| compound | case | theory | remark | desorption energy of the gaseous product [eV] |
|---|---|---|---|---|
| α-quartz SiO2(10-10) with 7.6 vicinal silanols per nm² | etch step (*O)3Si(OH) + HF(g) + NH3(g) → (*O)2SiF(OH) + *OH + NH3(g) (HF breaking the Si-O back bond, with NH3 as the proton's relay), cell area 1.31 nm² | HSE06-D3(BJ)//r2SCAN+rVV10 with a CCSD(T) cluster correction | not checked against measurements; a better way to the gas may need less | 0.45 |
| Cl-covered Ge(110) | reaction GeH4(g) + Cl* → H* + GeH3Cl(g) (exchange with a surface group; the two bonds swap partners) at a surface Ge atom, 1.36 nm² supercell | ωB97M-V//r2SCAN+rVV10 | not checked against measurements; includes a rearrangement after desorption; includes the strain of a crowded layer | -1.07 |